Relaxed structures from a DFT study of interstitial B at the Si core of the basal 90° Shockley partial in SiC (P63mc)

They can include metastable forms and reference structures, such as a clean host or a free molecule. Learned potentials proposed many of the starting structures, and made any amorphous part.

The defect in the dipole's cell (BC448Si448, charge +1), relaxed in r2SCAN:
897
Lattice="19.5527 -20.1928 -1.5565 17.7566 20.1928 1.5522 0 0 12.3107" pbc="T T T"
Si 8.974 -2.386 -0.185
C 8.889 -5.505 -0.065
C 17.588 -17.964 0
Si 19.379 -17.34 0.001
C 19.459 -15.448 -0.005
Si 15.947 -14.791 -0.005
Si 21.248 -14.823 -0.007
C 15.973 -12.902 -0.008
C 21.285 -12.921 -0.011
Si 14.211 -12.268 -0.011
Si 19.515 -12.287 -0.009
Si 24.854 -12.311 -0.019
C 14.206 -10.398 -0.014
C 19.521 -10.395 -0.01
C 24.866 -10.398 -0.014
Si 12.43 -9.788 -0.018
Si 17.743 -9.765 -0.011
Si 23.085 -9.756 -0.012
Si 28.433 -9.762 -0.017
C 12.411 -7.916 -0.022
C 17.72 -7.873 -0.011
C 23.077 -7.842 -0.01
C 28.441 -7.828 -0.012
Si 8.883 -7.353 -0.039
Si 14.17 -7.282 -0.014
Si 19.488 -7.242 -0.009
Si 24.859 -7.198 -0.01
Si 30.235 -7.206 -0.016
C 14.129 -5.405 -0.01
C 19.434 -5.352 -0.008
C 24.833 -5.277 -0.006
C 30.259 -5.284 -0.016
Si 10.643 -4.887 -0.02
Si 5.409 -4.813 -0.022
Si 15.872 -4.748 -0.007
Si 21.197 -4.71 -0.009
Si 32.087 -4.694 -0.004
Si 26.621 -4.609 0.009
C 10.652 -3.056 -0.009
C 5.492 -2.927 -0.017
C 15.772 -2.857 0.001
C 21.08 -2.815 -0.008
C 32.172 -2.793 0.001
C 26.574 -2.631 0.041
Si 13.986 -2.254 0.003
Si 3.792 -2.239 0.014
Si 19.258 -2.2 -0.003
Si 24.649 -2.116 0.004
Si 30.396 -2.109 0.005
C 13.784 -0.366 0.028
C 19.044 -0.315 0.005
C 36.012 -0.303 0.011
Si 32.554 0.364 0.037
C 4.058 -0.346 0.077
C 30.767 -0.24 0.066
Si 5.935 0.243 0.126
Si 11.989 0.229 0.072
B 27.082 0.049 1.112
Si 9.405 0.204 1.203
C 8.072 -3.028 1.363
C 8.968 2.095 1.415
C 20.239 -17.979 1.543
C 22.123 -15.465 1.533
C 16.812 -15.429 1.534
Si 23.923 -14.851 1.524
Si 18.591 -14.806 1.533
C 13.328 -12.879 1.527
C 18.626 -12.911 1.53
C 23.955 -12.939 1.522
Si 16.861 -12.278 1.529
Si 22.18 -12.296 1.527
C 11.55 -10.409 1.521
C 16.861 -10.396 1.527
C 22.191 -10.394 1.527
C 27.54 -10.408 1.521
Si 9.773 -9.806 1.514
Si 15.085 -9.773 1.526
Si 20.409 -9.762 1.529
Si 25.761 -9.756 1.525
C 9.764 -7.943 1.506
C 15.062 -7.892 1.524
C 20.391 -7.862 1.529
C 25.761 -7.829 1.528
Si 11.529 -7.324 1.522
Si 16.823 -7.256 1.528
Si 22.166 -7.227 1.53
Si 27.547 -7.187 1.529
C 6.257 -5.457 1.515
C 11.508 -5.464 1.528
C 16.771 -5.371 1.531
C 22.118 -5.331 1.531
C 27.552 -5.254 1.536
Si 8.029 -4.877 1.456
Si 13.24 -4.787 1.528
Si 18.524 -4.727 1.532
Si 23.889 -4.678 1.531
Si 29.386 -4.656 1.537
C 2.891 -2.872 1.545
C 13.166 -2.896 1.541
C 18.41 -2.834 1.537
C 23.778 -2.781 1.53
C 29.455 -2.749 1.549
Si 6.373 -2.358 1.528
Si 11.394 -2.311 1.526
Si 16.606 -2.217 1.543
Si 21.935 -2.179 1.531
Si 33.13 -2.174 1.549
C 21.697 -0.297 1.529
Si 19.892 0.327 1.537
Si 25.149 0.445 1.477
C 14.381 2.178 1.55
C 19.727 2.218 1.537
C 24.964 2.314 1.523
Si 5.185 2.796 1.548
Si 10.752 2.757 1.516
Si 16.151 2.822 1.545
Si 21.47 2.863 1.531
Si 26.707 2.913 1.535
C 5.251 4.697 1.538
C 10.688 4.66 1.531
C 16.067 4.712 1.54
C 21.398 4.746 1.533
C 26.686 4.794 1.537
C 31.927 4.785 1.547
Si 7.058 5.307 1.51
Si 12.469 5.316 1.538
Si 17.836 5.355 1.538
Si 23.149 5.396 1.531
Si 28.431 5.458 1.541
C 7.078 7.23 1.527
C 12.444 7.228 1.54
C 17.798 7.25 1.538
C 23.12 7.275 1.533
C 28.426 7.32 1.538
Si 10.655 7.854 1.538
Si 16.012 7.87 1.54
Si 21.342 7.885 1.535
Si 26.653 7.915 1.533
C 10.658 9.774 1.542
C 16.007 9.765 1.543
C 21.33 9.762 1.537
C 26.644 9.774 1.529
Si 14.23 10.402 1.544
Si 19.559 10.395 1.541
Si 24.868 10.382 1.532
C 24.866 12.249 1.531
C 14.251 12.31 1.549
C 19.573 12.285 1.544
Si 16.042 12.929 1.549
Si 21.348 12.897 1.541
C 21.39 14.779 1.544
Si 27.647 -2.139 1.627
C 11.154 -0.421 1.593
C 1.349 -0.317 1.561
C 16.39 -0.332 1.562
C 33.4 -0.282 1.558
Si 3.156 0.302 1.574
Si 14.567 0.285 1.585
Si 35.187 0.336 1.556
Si 29.97 0.403 1.61
C 3.357 2.194 1.557
C 30.082 2.302 1.556
Si 31.869 2.901 1.554
C 16.096 14.824 1.554
Si 17.894 15.449 1.553
C 18.006 17.346 1.562
Si 16.259 17.994 1.564
C 6.745 -0.523 1.762
C 28.23 -0.273 2
C 8.277 -0.527 2.473
Si 8.808 -2.357 2.906
Si 8.882 -7.339 3.041
C 8.878 -5.48 3.018
Si 10.617 -4.831 3.048
C 24.356 -0.255 3.035
Si 7.943 2.719 2.974
C 7.955 4.642 3.027
C 17.584 -17.962 3.078
Si 19.375 -17.339 3.078
C 19.457 -15.447 3.073
Si 15.959 -14.775 3.072
Si 21.246 -14.822 3.07
C 15.98 -12.893 3.069
C 21.284 -12.92 3.067
Si 14.212 -12.272 3.068
Si 19.514 -12.287 3.069
Si 24.856 -12.313 3.059
C 14.207 -10.402 3.065
C 19.52 -10.395 3.068
C 24.867 -10.399 3.063
Si 12.432 -9.793 3.06
Si 17.742 -9.766 3.067
Si 23.084 -9.759 3.066
Si 28.433 -9.762 3.062
C 12.417 -7.926 3.056
C 17.719 -7.874 3.067
C 23.074 -7.848 3.068
C 28.442 -7.828 3.068
Si 14.172 -7.283 3.062
Si 19.487 -7.243 3.069
Si 24.854 -7.206 3.068
Si 30.235 -7.207 3.076
C 14.131 -5.406 3.063
C 19.434 -5.353 3.071
C 24.824 -5.294 3.069
C 30.262 -5.284 3.088
Si 5.41 -4.818 3.065
Si 15.871 -4.747 3.07
Si 21.197 -4.71 3.07
Si 32.09 -4.694 3.081
Si 26.611 -4.639 3.073
C 5.497 -2.941 3.075
C 10.574 -2.937 3.056
C 15.767 -2.854 3.078
C 21.082 -2.816 3.073
C 32.182 -2.795 3.095
C 26.55 -2.711 3.072
Si 3.786 -2.248 3.085
Si 13.976 -2.248 3.085
Si 19.261 -2.201 3.075
Si 24.658 -2.131 3.055
Si 30.414 -2.098 3.1
C 13.696 -0.366 3.14
C 3.973 -0.35 3.117
C 19.056 -0.316 3.076
C 36.023 -0.303 3.1
C 30.835 -0.228 3.106
Si 0.518 0.321 3.108
Si 17.247 0.311 3.087
Si 22.537 0.352 3.056
Si 32.589 0.368 3.098
C 6.07 2.131 3.071
C 11.662 2.12 3.086
C 17.071 2.204 3.08
C 22.363 2.241 3.068
C 32.72 2.262 3.091
C 27.557 2.355 3.136
Si 2.494 2.831 3.099
Si 13.451 2.783 3.089
Si 18.824 2.842 3.074
Si 24.088 2.907 3.064
Si 34.498 2.876 3.088
Si 29.295 3.008 3.096
C 13.377 4.682 3.079
C 18.741 4.729 3.074
C 24.04 4.781 3.07
C 29.307 4.855 3.081
Si 9.759 5.279 3.065
Si 15.156 5.336 3.08
Si 20.499 5.373 3.071
Si 25.791 5.429 3.065
Si 31.078 5.444 3.084
C 9.759 7.209 3.075
C 15.122 7.239 3.08
C 20.463 7.26 3.073
C 25.774 7.298 3.068
Si 7.979 7.862 3.069
Si 13.333 7.861 3.081
Si 18.682 7.878 3.076
Si 23.996 7.899 3.069
Si 29.312 7.923 3.076
C 13.332 9.768 3.083
C 18.673 9.764 3.079
C 23.985 9.765 3.071
Si 11.554 10.419 3.082
Si 16.899 10.399 3.082
Si 22.212 10.389 3.075
C 11.568 12.346 3.086
C 16.919 12.297 3.086
C 22.218 12.268 3.078
Si 18.701 12.917 3.085
Si 23.99 12.868 3.07
Si 13.368 12.95 3.088
C 18.755 14.807 3.09
C 13.413 14.851 3.093
Si 20.541 15.427 3.086
Si 15.227 15.465 3.094
C 15.335 17.363 3.102
Si 18.915 17.979 3.102
Si 5.767 0.24 3.15
Si 11.818 0.22 3.188
Si 27.918 0.574 3.591
Si 8.34 0.213 4.295
C 8.058 -3.007 4.496
C 8.797 2.082 4.504
C 20.233 -17.978 4.618
C 22.121 -15.464 4.608
C 16.81 -15.432 4.613
Si 23.922 -14.85 4.6
Si 18.589 -14.808 4.613
C 13.324 -12.886 4.606
C 18.625 -12.912 4.609
C 23.954 -12.939 4.598
Si 16.859 -12.279 4.609
Si 22.18 -12.297 4.604
C 11.55 -10.409 4.598
C 16.86 -10.396 4.607
C 22.191 -10.396 4.605
C 27.539 -10.41 4.598
Si 9.773 -9.806 4.589
Si 15.085 -9.773 4.604
Si 20.409 -9.762 4.607
Si 25.76 -9.758 4.603
C 9.765 -7.945 4.579
C 15.061 -7.891 4.603
C 20.391 -7.861 4.607
C 25.76 -7.833 4.606
Si 11.528 -7.321 4.586
Si 16.822 -7.256 4.606
Si 22.167 -7.227 4.607
Si 27.545 -7.189 4.609
C 6.257 -5.463 4.596
C 11.506 -5.458 4.581
C 16.769 -5.372 4.609
C 22.122 -5.328 4.609
C 27.535 -5.254 4.617
Si 8.021 -4.868 4.555
Si 13.246 -4.798 4.603
Si 18.522 -4.728 4.609
Si 23.897 -4.677 4.611
Si 29.34 -4.61 4.615
C 2.893 -2.866 4.626
C 13.18 -2.918 4.613
C 18.407 -2.835 4.611
C 23.804 -2.769 4.613
C 29.335 -2.622 4.623
Si 11.414 -2.364 4.626
Si 6.377 -2.299 4.611
Si 16.607 -2.218 4.616
Si 21.943 -2.177 4.61
Si 33.139 -2.173 4.626
Si 27.375 -2.094 4.648
C 16.401 -0.332 4.621
C 21.707 -0.294 4.602
C 33.388 -0.281 4.642
Si 14.591 0.287 4.639
Si 19.892 0.328 4.612
Si 35.179 0.339 4.638
Si 25.082 0.398 4.6
Si 30.021 0.558 4.583
C 3.37 2.188 4.642
C 14.397 2.18 4.622
C 19.722 2.219 4.612
C 24.957 2.289 4.613
C 30.164 2.409 4.634
Si 10.683 2.684 4.599
Si 5.205 2.782 4.632
Si 16.159 2.825 4.618
Si 21.462 2.864 4.603
Si 31.914 2.95 4.631
Si 26.66 2.997 4.617
C 10.655 4.62 4.61
C 5.258 4.687 4.618
C 16.072 4.714 4.616
C 21.395 4.748 4.607
C 26.662 4.843 4.619
C 31.949 4.817 4.624
Si 7.065 5.294 4.589
Si 12.452 5.296 4.615
Si 17.839 5.357 4.614
Si 23.141 5.413 4.599
Si 28.428 5.458 4.62
C 7.081 7.222 4.604
C 12.436 7.217 4.617
C 17.799 7.251 4.615
C 23.116 7.286 4.605
C 28.427 7.32 4.617
Si 10.653 7.854 4.614
Si 16.014 7.87 4.617
Si 21.339 7.89 4.611
Si 26.651 7.917 4.606
C 10.658 9.774 4.618
C 16.008 9.765 4.62
C 21.328 9.765 4.614
C 26.643 9.775 4.604
Si 14.231 10.404 4.621
Si 19.557 10.396 4.618
Si 24.868 10.385 4.608
C 14.252 12.311 4.625
C 19.571 12.286 4.623
C 24.867 12.254 4.608
Si 16.042 12.929 4.626
Si 21.347 12.897 4.619
C 16.098 14.824 4.631
C 21.389 14.778 4.623
Si 17.895 15.45 4.631
C 18.009 17.347 4.64
Si 16.263 17.994 4.643
C 6.595 -0.403 4.691
C 1.363 -0.317 4.658
Si 3.183 0.298 4.677
C 11.024 -0.534 4.837
C 26.816 -0.264 4.771
C 9.482 -0.555 5.514
Si 8.974 -2.386 5.971
Si 15.943 -14.793 6.149
Si 21.246 -14.824 6.149
C 15.971 -12.904 6.146
C 21.285 -12.922 6.145
Si 14.207 -12.274 6.145
Si 19.514 -12.288 6.146
Si 24.854 -12.312 6.137
C 14.204 -10.402 6.142
C 19.521 -10.396 6.145
C 24.865 -10.4 6.141
Si 12.429 -9.788 6.138
Si 17.743 -9.765 6.145
Si 23.083 -9.76 6.144
Si 28.434 -9.766 6.138
C 12.411 -7.916 6.133
C 17.719 -7.873 6.145
C 23.073 -7.849 6.146
C 28.444 -7.837 6.143
Si 8.882 -7.353 6.116
Si 14.17 -7.281 6.142
Si 19.487 -7.243 6.146
Si 24.855 -7.209 6.146
Si 30.236 -7.21 6.139
C 8.889 -5.505 6.091
C 14.129 -5.405 6.146
C 19.432 -5.353 6.148
C 30.262 -5.29 6.138
Si 10.644 -4.887 6.135
Si 5.409 -4.813 6.134
Si 15.872 -4.748 6.148
Si 21.194 -4.711 6.146
Si 32.086 -4.693 6.15
C 10.652 -3.056 6.146
C 5.492 -2.927 6.139
C 21.074 -2.815 6.143
Si 19.255 -2.2 6.149
Si 30.394 -2.109 6.148
C 19.041 -0.314 6.149
C 30.718 -0.221 6.148
C 11.689 2.121 6.142
C 22.342 2.249 6.144
Si 7.954 2.723 6.093
Si 24.049 2.948 6.127
C 7.959 4.645 6.127
C 24.024 4.811 6.135
Si 9.76 5.282 6.145
Si 20.498 5.374 6.148
Si 25.772 5.466 6.142
C 25.767 7.323 6.146
Si 7.979 7.861 6.146
Si 23.99 7.909 6.146
C 23.982 9.772 6.148
Si 23.991 12.866 6.149
C 17.58 -17.965 6.158
Si 19.374 -17.342 6.158
C 19.457 -15.449 6.152
C 24.825 -5.297 6.151
Si 26.614 -4.645 6.172
C 15.772 -2.857 6.156
C 32.171 -2.789 6.151
C 26.558 -2.716 6.211
Si 13.986 -2.254 6.158
Si 3.792 -2.239 6.171
Si 24.65 -2.128 6.175
C 13.784 -0.366 6.182
C 4.058 -0.346 6.234
C 36.004 -0.302 6.181
C 24.303 -0.243 6.162
Si 11.989 0.229 6.226
Si 0.5 0.323 6.185
Si 17.231 0.311 6.163
Si 22.5 0.359 6.154
Si 32.535 0.372 6.16
C 6.101 2.14 6.187
C 17.065 2.204 6.159
C 32.714 2.259 6.169
C 27.506 2.376 6.168
Si 2.488 2.833 6.174
Si 13.464 2.795 6.152
Si 18.82 2.843 6.152
Si 34.495 2.872 6.17
Si 29.286 2.973 6.169
C 13.382 4.688 6.154
C 18.74 4.729 6.152
C 29.293 4.831 6.164
Si 15.16 5.339 6.154
Si 31.071 5.433 6.161
C 9.76 7.211 6.152
C 15.124 7.24 6.156
C 20.464 7.262 6.15
Si 13.335 7.859 6.155
Si 18.682 7.878 6.154
Si 29.312 7.925 6.155
C 13.334 9.766 6.158
C 18.672 9.765 6.157
Si 11.556 10.413 6.159
Si 16.898 10.399 6.16
Si 22.209 10.392 6.153
C 11.575 12.333 6.163
C 16.919 12.298 6.165
C 22.216 12.27 6.156
Si 13.371 12.947 6.166
Si 18.7 12.918 6.163
C 13.419 14.848 6.172
C 18.754 14.808 6.168
Si 20.541 15.43 6.165
Si 15.229 15.465 6.172
C 15.34 17.363 6.18
Si 18.916 17.979 6.184
Si 5.935 0.243 6.282
Si 27.334 0.559 6.313
Si 9.405 0.204 7.358
C 8.072 -3.028 7.518
Si 8.03 -4.877 7.611
C 28.224 -0.282 7.642
C 8.968 2.095 7.57
C 20.234 -17.98 7.698
C 22.122 -15.466 7.689
C 16.806 -15.434 7.689
Si 23.922 -14.852 7.68
Si 18.587 -14.808 7.688
C 13.323 -12.89 7.683
C 18.624 -12.913 7.685
C 23.955 -12.94 7.678
Si 16.858 -12.28 7.684
Si 22.18 -12.297 7.683
C 11.55 -10.409 7.677
C 16.86 -10.398 7.682
C 22.19 -10.396 7.683
C 27.54 -10.41 7.677
Si 9.772 -9.806 7.672
Si 15.085 -9.775 7.681
Si 20.408 -9.764 7.684
Si 25.76 -9.76 7.68
C 9.764 -7.943 7.662
C 15.062 -7.893 7.679
C 20.389 -7.863 7.685
C 25.761 -7.837 7.684
Si 11.529 -7.324 7.678
Si 16.823 -7.256 7.684
Si 22.163 -7.23 7.685
Si 27.55 -7.2 7.685
C 6.257 -5.457 7.67
C 11.508 -5.464 7.683
C 16.77 -5.371 7.687
C 22.113 -5.334 7.686
C 27.558 -5.282 7.689
Si 13.24 -4.786 7.684
Si 18.523 -4.727 7.687
Si 23.884 -4.686 7.685
Si 29.387 -4.668 7.692
C 2.89 -2.872 7.701
C 13.167 -2.896 7.697
C 18.409 -2.833 7.691
C 23.76 -2.788 7.681
C 29.457 -2.767 7.699
Si 6.373 -2.358 7.683
Si 11.395 -2.311 7.681
Si 16.605 -2.216 7.697
Si 21.921 -2.177 7.684
Si 33.112 -2.174 7.704
Si 27.659 -2.145 7.684
C 11.155 -0.421 7.748
C 1.347 -0.317 7.72
C 16.389 -0.33 7.714
C 21.66 -0.294 7.677
C 33.328 -0.278 7.72
Si 3.156 0.302 7.731
Si 14.567 0.285 7.739
Si 19.871 0.329 7.688
Si 35.153 0.338 7.716
Si 29.951 0.404 7.71
Si 25.026 0.566 7.693
C 3.356 2.194 7.713
C 14.381 2.178 7.705
C 19.716 2.221 7.691
C 30.09 2.285 7.701
C 24.893 2.414 7.68
Si 5.185 2.796 7.703
Si 10.753 2.757 7.671
Si 16.152 2.822 7.699
Si 21.455 2.871 7.686
Si 31.869 2.898 7.705
Si 26.633 3.053 7.68
C 5.25 4.697 7.694
C 10.689 4.66 7.686
C 16.068 4.713 7.695
C 21.392 4.752 7.688
C 31.922 4.78 7.7
C 26.655 4.881 7.684
Si 7.058 5.307 7.665
Si 12.47 5.316 7.694
Si 17.837 5.356 7.693
Si 23.138 5.413 7.685
Si 28.427 5.466 7.697
C 7.079 7.229 7.682
C 12.445 7.227 7.695
C 17.799 7.251 7.694
C 23.117 7.287 7.687
C 28.427 7.325 7.694
Si 10.656 7.852 7.693
Si 16.013 7.87 7.696
Si 21.339 7.89 7.69
Si 26.65 7.924 7.687
C 10.659 9.772 7.697
C 16.007 9.765 7.698
C 21.328 9.766 7.692
C 26.644 9.78 7.684
Si 14.23 10.402 7.7
Si 19.557 10.397 7.696
Si 24.866 10.385 7.688
C 14.251 12.311 7.705
C 19.572 12.287 7.7
C 24.865 12.25 7.686
Si 16.041 12.929 7.705
Si 21.347 12.899 7.696
C 16.096 14.825 7.711
C 21.39 14.78 7.7
Si 17.893 15.45 7.71
C 18.005 17.347 7.719
Si 16.257 17.995 7.722
C 6.746 -0.523 7.917
C 8.278 -0.527 8.629
Si 27.196 0.567 8.879
Si 8.808 -2.358 9.061
Si 7.943 2.719 9.129
C 17.576 -17.964 9.233
Si 19.371 -17.341 9.234
C 19.454 -15.448 9.228
Si 15.953 -14.781 9.227
Si 21.244 -14.823 9.226
C 15.977 -12.898 9.224
C 21.283 -12.921 9.222
Si 14.211 -12.275 9.221
Si 19.512 -12.288 9.224
Si 24.856 -12.314 9.215
C 14.207 -10.404 9.219
C 19.52 -10.396 9.223
C 24.867 -10.4 9.22
Si 12.432 -9.793 9.216
Si 17.742 -9.766 9.222
Si 23.084 -9.76 9.222
Si 28.433 -9.764 9.219
C 12.418 -7.926 9.212
C 17.719 -7.874 9.223
C 23.074 -7.848 9.223
C 28.442 -7.832 9.227
Si 8.882 -7.34 9.197
Si 14.172 -7.283 9.217
Si 19.487 -7.243 9.224
Si 24.854 -7.207 9.221
Si 30.235 -7.209 9.234
C 8.878 -5.48 9.174
C 14.132 -5.406 9.219
C 19.432 -5.352 9.226
C 24.824 -5.296 9.22
C 30.26 -5.289 9.246
Si 5.41 -4.819 9.22
Si 10.617 -4.831 9.203
Si 15.871 -4.746 9.226
Si 21.195 -4.71 9.226
Si 32.084 -4.692 9.237
Si 26.612 -4.641 9.204
C 5.497 -2.941 9.23
C 10.575 -2.937 9.211
C 15.768 -2.853 9.234
C 21.076 -2.815 9.227
C 32.164 -2.787 9.25
C 26.553 -2.715 9.165
Si 3.787 -2.248 9.24
Si 13.977 -2.247 9.241
Si 19.256 -2.199 9.231
Si 24.639 -2.125 9.191
C 19.044 -0.314 9.233
C 24.245 -0.249 9.186
Si 17.241 0.312 9.243
Si 22.471 0.357 9.212
C 6.07 2.131 9.226
C 11.662 2.12 9.242
C 17.068 2.205 9.237
C 22.335 2.249 9.227
C 32.703 2.257 9.246
C 27.498 2.371 9.181
Si 13.452 2.783 9.245
Si 18.821 2.844 9.232
Si 24.045 2.949 9.234
Si 34.487 2.87 9.245
Si 29.272 2.956 9.23
C 7.955 4.642 9.183
C 13.377 4.681 9.235
C 18.741 4.73 9.231
C 24.022 4.811 9.235
C 29.291 4.821 9.231
Si 9.76 5.278 9.22
Si 15.157 5.335 9.235
Si 20.498 5.375 9.23
Si 31.066 5.428 9.239
Si 25.77 5.466 9.228
C 9.759 7.208 9.23
C 15.123 7.239 9.235
C 20.464 7.262 9.23
C 25.766 7.322 9.227
Si 7.979 7.861 9.225
Si 13.334 7.86 9.236
Si 18.683 7.879 9.233
Si 23.989 7.908 9.229
Si 29.312 7.924 9.232
C 13.332 9.768 9.239
C 18.672 9.765 9.235
C 23.981 9.771 9.228
Si 11.554 10.417 9.237
Si 16.899 10.399 9.238
Si 22.209 10.392 9.231
C 11.568 12.344 9.242
C 16.919 12.298 9.242
C 22.216 12.27 9.234
Si 18.7 12.918 9.241
Si 23.99 12.868 9.226
Si 13.367 12.951 9.244
C 18.754 14.808 9.246
C 13.41 14.854 9.249
Si 20.54 15.427 9.242
Si 15.222 15.468 9.25
Si 30.385 -2.112 9.259
C 3.975 -0.35 9.272
C 13.697 -0.366 9.296
C 36.004 -0.302 9.252
C 30.668 -0.22 9.301
Si 5.768 0.24 9.305
Si 11.819 0.22 9.343
Si 0.508 0.321 9.262
Si 32.506 0.372 9.271
Si 2.491 2.83 9.255
C 15.323 17.369 9.258
Si 18.913 17.979 9.258
C 26.784 -0.245 10.445
Si 8.34 0.213 10.45
Si 9.774 -9.808 10.746
C 9.765 -7.946 10.735
Si 11.528 -7.322 10.742
C 11.507 -5.458 10.736
Si 8.021 -4.868 10.71
C 8.058 -3.007 10.651
Si 27.37 -2.059 10.725
Si 25.053 0.394 10.721
C 8.797 2.082 10.66
C 24.948 2.289 10.745
Si 26.652 2.997 10.735
Si 7.065 5.293 10.745
C 20.234 -17.978 10.771
C 22.121 -15.464 10.763
C 16.808 -15.433 10.768
Si 18.588 -14.808 10.768
Si 23.922 -14.85 10.755
C 13.328 -12.881 10.762
C 18.624 -12.912 10.764
C 23.954 -12.938 10.754
Si 16.859 -12.28 10.764
Si 22.18 -12.296 10.76
C 11.55 -10.411 10.754
C 16.86 -10.397 10.762
C 22.191 -10.394 10.761
C 27.539 -10.409 10.755
Si 15.085 -9.773 10.758
Si 20.409 -9.762 10.761
Si 25.76 -9.756 10.758
C 15.061 -7.89 10.758
C 20.392 -7.86 10.762
C 25.76 -7.829 10.761
Si 16.822 -7.256 10.761
Si 22.168 -7.225 10.762
Si 27.543 -7.181 10.764
C 6.258 -5.463 10.752
C 16.77 -5.371 10.764
C 22.123 -5.326 10.763
C 27.531 -5.238 10.766
Si 13.247 -4.798 10.758
Si 18.523 -4.727 10.765
Si 23.898 -4.673 10.76
Si 29.336 -4.605 10.77
C 2.892 -2.866 10.781
C 13.181 -2.918 10.769
C 18.408 -2.834 10.769
C 23.803 -2.77 10.757
C 29.329 -2.621 10.776
Si 11.414 -2.364 10.781
Si 6.378 -2.299 10.766
Si 16.607 -2.217 10.773
Si 21.938 -2.175 10.763
Si 33.127 -2.174 10.782
C 6.595 -0.403 10.847
C 1.363 -0.318 10.807
C 16.402 -0.331 10.78
C 21.677 -0.295 10.764
C 33.353 -0.281 10.793
Si 3.183 0.297 10.829
Si 14.592 0.287 10.796
Si 19.878 0.327 10.773
Si 35.161 0.338 10.788
C 3.37 2.188 10.796
C 14.397 2.18 10.778
C 19.718 2.22 10.773
C 30.14 2.381 10.78
Si 10.683 2.684 10.755
Si 5.205 2.782 10.787
Si 16.159 2.825 10.775
Si 21.458 2.867 10.771
Si 31.896 2.936 10.783
C 10.655 4.62 10.766
C 5.258 4.687 10.773
C 16.072 4.714 10.773
C 21.393 4.75 10.77
C 26.659 4.845 10.752
C 31.941 4.806 10.779
Si 12.452 5.296 10.771
Si 17.839 5.357 10.771
Si 23.14 5.413 10.773
Si 28.428 5.451 10.771
C 7.081 7.222 10.76
C 12.436 7.216 10.772
C 17.8 7.251 10.771
C 23.117 7.286 10.77
C 28.427 7.316 10.769
Si 10.653 7.854 10.77
Si 16.014 7.87 10.773
Si 21.339 7.889 10.77
Si 26.652 7.914 10.769
C 10.658 9.773 10.774
C 16.007 9.766 10.776
C 21.328 9.765 10.771
C 26.643 9.772 10.764
Si 14.23 10.404 10.777
Si 19.557 10.396 10.774
Si 24.868 10.384 10.766
C 14.251 12.312 10.781
C 19.572 12.286 10.778
C 24.867 12.254 10.764
Si 16.042 12.93 10.781
Si 21.347 12.897 10.775
C 16.096 14.826 10.786
C 21.389 14.778 10.778
Si 17.893 15.451 10.786
C 18.004 17.349 10.795
Si 16.255 17.995 10.798
Si 29.96 0.531 10.893
C 11.024 -0.534 10.992
C 9.483 -0.555 11.669
Si 27.783 0.598 11.704
C 27.549 2.395 12.236
Si 7.954 2.723 12.248
C 24.304 -0.254 12.281
Si 0.504 0.323 12.333
Si 17.233 0.311 12.325
Si 22.513 0.352 12.296
C 6.101 2.14 12.342
C 11.689 2.121 12.298
C 17.066 2.203 12.317
C 22.358 2.242 12.302
C 32.707 2.256 12.327
Si 2.489 2.834 12.328
Si 13.464 2.795 12.308
Si 18.821 2.842 12.313
Si 24.084 2.909 12.296
Si 34.49 2.871 12.327
Si 29.293 3 12.313
C 7.959 4.645 12.282
C 13.382 4.689 12.31
C 18.74 4.728 12.31
C 24.038 4.782 12.301
C 29.307 4.85 12.317
Si 9.76 5.282 12.3
Si 15.159 5.339 12.31
Si 20.498 5.373 12.308
Si 25.791 5.425 12.311
Si 31.077 5.441 12.317
C 9.76 7.211 12.307
C 15.124 7.24 12.311
C 20.463 7.26 12.308
C 25.774 7.295 12.308
Si 7.979 7.862 12.302
Si 13.334 7.859 12.31
Si 18.682 7.878 12.311
Si 23.997 7.898 12.307
Si 29.313 7.92 12.31
C 13.334 9.766 12.314
C 18.672 9.764 12.313
C 23.986 9.765 12.305
Si 11.556 10.413 12.315
Si 16.899 10.399 12.315
Si 22.212 10.388 12.309
C 11.574 12.333 12.32
C 16.919 12.298 12.319
C 22.218 12.267 12.311
Si 13.37 12.948 12.321
Si 18.701 12.918 12.318
Si 23.991 12.865 12.305
C 13.417 14.85 12.326
C 18.754 14.808 12.323
Si 20.541 15.429 12.32
Si 15.226 15.466 12.327
C 15.332 17.366 12.335
Si 18.916 17.979 12.337
